First-principles data

SG4 run on In7Sn5 (Pmm2) finished: density of states within about 0.4 eV of the Fermi level = 0.466 states/eV per atom
DFT (PBEsol) run on Ag₁₅Pt (P6̄m2, hexagonal), neutral interstitial silver, 32-atom simulation cell finished: density of states within about 0.4 eV of the Fermi level = 0.290 states/eV per atom